{"formula": "zirconium titanium germanide ZrTi3Ge2", "sg": "I4mm", "xc": "LDA", "DOS within ~0.2 eV of EF [states/eV per atom]": 0.987}
{"formula": "TiRhPtAl", "sg": "I-4m2", "xc": "r²SCAN", "average band velocity magnitude at EF [10⁵ m/s]": 3.376}
{"formula": "O6 Pb1 S1 W1", "sg": "P3", "xc": "GGA-PBEsol", "bulk modulus B0 [GPa]": 44}
{"formula": "ZnTiO3", "sg": "Cmc21", "xc": "GGA-PBEsol", "polycrystalline transverse sound velocity [km/s]": 3.525, "θD from the mean sound velocity [K]": 537.6}
{"formula": "strontium nickel phosphide SrNi2P2", "sg": "I4/mmm", "xc": "GGA-PBEsol", "ρλ along the c-axis [10⁻¹⁶ Ω m²]": 20.43}
{"formula": "In3Al2GaP6", "sg": "C2/m", "xc": "BLYP", "enthalpy of formation [eV per atom]": -0.1}
{"formula": "ZnAl2SnSb4", "sg": "I-42m", "xc": "HSE", "remark": "without LO-TO splitting", "highest optical phonon frequency at Γ [cm-1]": 323}
{"formula": "lanthanum yttrium oxide La2YO3", "sg": "P-3m1", "case": "(0001) plane strained biaxially by -1.2%", "xc": "LDA", "cell volume per atom [Å³ per atom]": 15}
{"formula": "Cu3Sn2S2", "sg": "R-3m", "xc": "SG4", "enthalpy of formation [eV per atom]": -0.1}
{"formula": "indium aluminum arsenide In5AlAs6", "sg": "Pmm2", "xc": "r²SCAN", "cell volume per atom [Å³ per atom]": 27}
{"formula": "gold cadmium gallium telluride AuCdGaTe3", "sg": "P1", "xc": "GGA-PBEsol", "remark": "doubtful: it relaxed to a cell whose proportions differ from the given one's by over 8%", "theoretical bandgap [eV]": 0.0}
{"formula": "BaGaAlSe4", "sg": "P4/nbm", "case": "+0.75% biaxial strain in the (001) plane", "xc": "GGA-PBEsol", "cell volume per atom [Å³ per atom]": 29}